DFT results

Within r²SCAN + Landauer transport, Mn at the Σ17 (410)[001] symmetric tilt grain boundary in fcc Cu (substitutional solute on the Cu site, 1.26 atoms nm⁻²) (remark: this method missed its lab check on pure metals' clean boundaries; the functionals differ widely on the added resistance; what a magnetic solute adds depends strongly on the functional; may not be converged) is found to have a solute-induced increase in specific grain boundary resistance of 0.016 fΩ m², a resistance-area product of 0.145 fΩ m², an average electron reflection coefficient of 14.2 % and an area-normalised Landauer conductance, G/A of 0.9744 ×10¹⁵ S/m². the ionizing collision of an electron with a free HOI molecule producing IO + H⁺ + 2e was studied in r²SCAN-D4//ωB97X-D3(BJ) (remark: not checked against measurements), where its minimum energy thermochemically required for the reaction at 0 K equals 17.49 eV. Within DFT-r2SCAN, the Σ25 (430)[001] symmetric tilt grain boundary in fcc Al (remark: this method missed its lab check) is found to have a GB energy of 0.522 J/m^2 and an excess volume per unit area of 0.31 Å. Within DFT-PBEsol, a coherent epitaxial Ru film on Ag(110) (remark: the same calculation in r2SCAN+rVV10 missed its lab check on wetting) is found to have a per-atom energy of deposited monolayer 1 relative to the unstrained bulk metal (negative if the film wets the substrate) of 2.72 eV, a layer 2 addition energy per atom, relative to the equilibrium bulk metal of -0.05 eV, a change in surface energy on adding the first monolayer, relative to the bulk metal of 3.75 J/m^2, a binding energy per atom of the first monolayer relative to free atoms (positive = bound) of 5.05 eV and an energy per film atom to move the first monolayer from on top of the substrate to just below its top layer of -0.66 eV.